a free-standing (101) slab of tetragonal (P42/nmc) Hf0.5Zr0.5O2 with 6 cation layers (indexed on a 3.6 × 3.6 × 5.2 Å cell, Hf and Zr in alternate planes, bare, doped with 1 Ba for Hf and 1 O vacancy per 45 Å² cell, dopants in the second cation layer) was studied in r²SCAN on r²SCAN+rVV10 geometries (remark: not checked against measurements; the doped film is only metastable), where its incorporation energy per Ba dopant from rocksalt BaO, with monoclinic HfO2 as by-product equals -0.057 eV per Ba and its vacuum-level step change ΔΔE_vac (doped minus undoped, dopant side minus opposite side) equals -0.65 eV.
Within PBEsol on r²SCAN+rVV10 geometries, a free-standing (001) film of 6 cation layers cut from polar orthorhombic (Pca21) ZrO2 (polar axis c, 1×2 cell, with 2 × (OH⁻ added on the positive face and H⁺ added on the negative face), doped with 1 Ba for Zr and 1 O vacancy per 53 Å² cell, dopants in the outermost cation layer at the polarization's negative face) (remark: not checked against measurements; includes a lasting rearrangement of the host) is found to have an incorporation energy per Ba dopant from rocksalt BaO, with monoclinic ZrO2 as by-product of -2.012 eV per Ba.